Computed values

| Compound | Symmetry | Case | Functional | Remark | Result | observed |
|---|---|---|---|---|---|---|
| TiV₅Ge₂ | P4̄m2 | under 12 GPa pressure | LAK | - | D(E) averaged from about 0.2 eV below to about 0.2 eV above EF 1.225 states/eV per atom | - |
| Hg2Pt2Ga | Immm | - | rSCAN | - | calculated bandgap energy 0.00 eV | - |
| Co₂Cu₃ | R3̄m | - | DFT-PBEsol | - | elastic stiffness coefficient c13 109.6 GPa; elastic stiffness coefficient c33 340.1 GPa; elastic stiffness coefficient c44 62.81 GPa; maximum local spin moment 1.616 μB; Poisson's ratio from the Hill-averaged bulk and shear moduli 0.321; aggregate compressional wave velocity VP 5.641 km/s | - |
| Hf₃TiBi₂As₂ | P6̄m2 | - | r2SCAN+SOC | doubtful: it includes the strain energy of another functional's geometry | E_f -0.71 eV/atom | - |
| CoAl₆Ge₂ | P6̄ | -1.5% axial strain in the [112̄0] direction | DFT-PBEsol | - | average volume per atom 16.1 Å3/atom | - |
| ScGa₂AlN₄ | I4̄ | - | hybrid DFT (HSE06) | - | calculated direct band gap 4.429 eV | - |
| Pt₃AgGa₂ | P4/mmm | - | DFT (r2SCAN) | - | average volume per atom 15.2 Å3/atom | - |
| B2 CoGa | Pm-3m | +3.6% uniaxial strain along [001], other dimensions held | HISS | - | calculated bandgap energy 0.00 eV | - |
| Hf4MoGe3 | I4/mcm | - | DFT (r2SCAN) | - | incompressibility 159 GPa | - |
| Sb₃Al₅PAs₇ | Pm | - | rSCAN | - | reflectivity at 589 nm 40.91 %; index of refraction at 589 nm 3.849; optical extinction coefficient at a wavelength of 589 nm 1.595; index of refraction at 193 nm 1.242; optical extinction coefficient at a wavelength of 193 nm 2.379 | - |
| HMnOCl | Cmc21 | - | SOGGA11 | - | maximum local spin moment 4.526 μB | - |
| CaCd₂P₂ | P3̄m1 | - | DFT-PBEsol | - | a-axis lattice constant 4.254 angstrom; c lattice constant 6.938 angstrom; crystallographic density Dx 4.993 g/cc; mean distance to the closest neighbouring atom 2.673 angstrom | a = 4.277, c = 7.031 Å (CaAl2Si2 type, X-ray diffraction), density 4.87 g/cm³ (CaAl2Si2 type, X-ray density, X-ray diffraction) |